When Si: the Si(001) surface with 4 Ge added, structure 40b515 is calculated with PBEsol, the ΔE vs. initial structure is -1.95 eV.
When HfO2: monoclinic HfO2 with 1 O and 2 Ta added, and 2 Hf removed, in charge state +1, structure 6f628b is calculated with PBEsol, the ΔE vs. initial structure is -2.00 eV.